Calculated properties

Within EAM (force field), Ag2Cu3 (101) (P4/mmm) (8.3 Å thick film) is found to have a specific surface energy of 1.2 J m⁻².
CoPtNi3 (110) (I4mm) (7.3 Å thick film) was studied in HISS (remark: doubtful: it includes the strain energy of another functional's geometry), where its specific surface energy equals 0.7 J m⁻².
Within EAM (force field), Ti2Pt3 (010) (Cmcm) (9.5 Å thick film) is found to have a specific surface energy of 1.8 J m⁻².
Within PET-MAD-S 1.6 (machine-learned potential), CaAg2GeF8 (010) (Cmmm) (7.6 Å thick film) is found to have a specific surface energy of 0.1 J m⁻².
Within PBEsol, the (010) surface of Hf4TiC2N3 (Immm) (9.0 Å film) is found to have a specific surface energy of 1.6 J m⁻².
Within SevenNet-0 (machine-learned potential), Cs2RbScF6 (110) (Fm-3m) (9.9 Å thick film) is found to have a specific surface energy of 0.3 J m⁻².
Sr2SbSnP (010) (P2_1/m) (4.4 Å thick film) was studied in PET-OMat-S (machine-learned potential), where its specific surface energy equals 0.4 J m⁻².
Within PBEsol, the (110) surface of rock-salt SnSe (Fm-3m) (14.7 Å film) is found to have a specific surface energy of 0.4 J m⁻².
Within AM05, NiAu4 (101) (I4/m) (10.0 Å thick film) (remark: doubtful: it includes the strain energy of another functional's geometry) is found to have a specific surface energy of 1.7 J m⁻².
Within HSE12, Rh3Cu (11-20) (P-6m2) (8.0 Å thick film) (remark: doubtful: it includes the strain energy of another functional's geometry) is found to have a specific surface energy of 2.1 J m⁻².
Within HSE06, WPd5Cu4 (101) (P4/mmm) (11.0 Å thick film) (remark: doubtful: it includes the strain energy of another functional's geometry) is found to have a specific surface energy of 1.7 J m⁻².
The (100) surface of RhCo2 (P4/nmm) (6.5 Å film) was studied in PBEsol, where its specific surface energy equals 2.7 J m⁻².
Within PBEsol, the (100) surface of Pb2SSe (Pmn21) (6.4 Å film) is found to have a specific surface energy of 0.5 J m⁻².
Within HSEsol, PdGa3Sn (010) (P2_1/m) (5.8 Å thick film) (remark: doubtful: it includes the strain energy of another functional's geometry) is found to have a specific surface energy of 0.8 J m⁻².
Within HSE06, ordered In0.5Ga0.5S0.5Se0.5 (110) (Pmn2_1) (11.8 Å thick film) (remark: doubtful: it includes the strain energy of another functional's geometry) is found to have a specific surface energy of 0.3 J m⁻².
Within PBEsol, Hf2TiO6 (001) (P4_2/mnm) (4.7 Å thick film) is found to have a specific surface energy of 2.5 J m⁻².
Mg4Ag3 (100) (I4/mmm) (8.3 Å thick film) was studied in HSE06 (remark: doubtful: it includes the strain energy of another functional's geometry), where its specific surface energy equals 1.0 J m⁻².
Within PET-MAD-S 1.6+D3(BJ) (machine-learned potential), ZnAlPS (11-20) (R3m) (17.2 Å thick film) is found to have a specific surface energy of 0.9 J m⁻².
The (0001) surface of CsMo3S3 (P63/m) (8.8 Å film) was studied in PBEsol, where its specific surface energy equals 1.0 J m⁻².
Within LDA, the (100) surface of ZrTiAg (I4mm) (9.3 Å film) (remark: doubtful: it includes the strain energy of another functional's geometry) is found to have a specific surface energy of 2.1 J m⁻².
Within r²SCAN+rVV10, Ti2Ni (110) (I4/mmm) (12.6 Å thick film) is found to have a specific surface energy of 2.4 J m⁻².
Si2CGe (010) (C2/m) (7.0 Å thick film) was studied in MACE-MPA-0 (machine-learned potential), where its specific surface energy equals 0.7 J m⁻².
Within HSE06, TaFeGe (11-20) (P6_3mc) (6.1 Å thick film) (remark: doubtful: it includes the strain energy of another functional's geometry) is found to have a specific surface energy of 1.7 J m⁻².
Within HISS, PdAg3 (10-10) (P6_3/mmc) (9.8 Å thick film) (remark: doubtful: it includes the strain energy of another functional's geometry) is found to have a specific surface energy of 0.9 J m⁻².
Within HSE06, Ba2LaRh (100) (P4/nmm) (10.2 Å thick film) (remark: doubtful: it includes the strain energy of another functional's geometry) is found to have a specific surface energy of 0.5 J m⁻².
Within PBEsol, InSb (110) (P4_2/mnm) (8.4 Å thick film) is found to have a specific surface energy of 0.8 J m⁻².
Ti4MoNi (110) (P4/mmm) (8.7 Å thick film) was studied in PBEsol, where its specific surface energy equals 2.1 J m⁻².
Within HSE06, fluorite-type PtAl2 (311) (14.2 Å thick film) (remark: doubtful: it includes the strain energy of another functional's geometry) is found to have a specific surface energy of 1.8 J m⁻².
CaHfIr (100) (P4/nmm) (9.0 Å thick film) was studied in PET-OMat-S (machine-learned potential), where its specific surface energy equals 1.0 J m⁻².
FeN2 (010) (Pnnm) (9.1 Å thick film) was studied in MACE-MPA-0 (machine-learned potential), where its specific surface energy equals 1.2 J m⁻².
WCoPt (010) (Imm2) (9.2 Å thick film) was studied in PBEsol, where its specific surface energy equals 3.5 J m⁻².
Mg4Au2In (10-11) (R-3m) (11.9 Å thick film) was studied in PBEsol, where its specific surface energy equals 0.9 J m⁻².